First-principles data

Compound	Symmetry	Theory	Average interband ε₂ between 800 and 2500 nm
Ba₂Au₁₇	R3̄m	r²SCAN	54
La₂NiRh₂	Cmce	r²SCAN	38
Ti₅B₆	Cmmm	r²SCAN	24
YGa	Pm3̄m	r²SCAN	24
Ti4ON3	Pm-3m	r²SCAN	14
PdTi₃S₆	R3̄	r²SCAN	20
ZrRhPd₂	P4/mmm	r²SCAN	16
WMnP₂	P6₃/mmc	r²SCAN	32